DFT results

MS-PBEl gives a (010)-oriented monoclinic SrTaF<sub>7</sub> surface (space group P2<sub>1</sub>/m) (slab thickness = 3.6 Å) (remark: doubtful: it includes the strain energy of another functional's geometry) a specific surface energy of 0.2 J/m².
r2SCAN predicts that the (110) surface of HfCrFeAl (space group F-43m) (6.5 Å film) (remark: doubtful: the cell isn't fully relaxed) has a specific surface energy of 2.3 J/m².
BEEF-vdW predicts that a (100)-oriented tetragonal Cs<sub>2</sub>PdH<sub>4</sub> surface (space group P4<sub>2</sub>/mnm) (slab thickness = 12.2 Å) (remark: doubtful: it includes the strain energy of another functional's geometry) has a specific surface energy of 0.2 J/m².
HSEsol gives a (0001)-oriented hexagonal Ca<sub>3</sub>Sn surface (space group P6<sub>3</sub>/m) (slab thickness = 11.0 Å) (remark: doubtful: it includes the strain energy of another functional's geometry) a specific surface energy of 0.7 J/m².
MACE-MPA-0 (machine-learned potential) gives a (100)-oriented monoclinic Y<sub>2</sub>RhSn surface (space group P2<sub>1</sub>/m) (slab thickness = 17.4 Å) a specific surface energy of 0.9 J/m².
HSE06 gives the (110) surface of TaW2Mo8 (space group C2/m) (12.4 Å film) (remark: doubtful: it includes the strain energy of another functional's geometry) a specific surface energy of 3.6 J/m².
PBEsol predicts that a (11-20)-oriented hexagonal BaPdP surface (space group P6<sub>3</sub>/mmc) (slab thickness = 4.2 Å) has a specific surface energy of 0.9 J/m².
PBEsol gives a (101)-oriented tetragonal Ni<sub>5</sub>Cu surface (space group P4/mmm) (slab thickness = 9.6 Å) a specific surface energy of 2.5 J/m².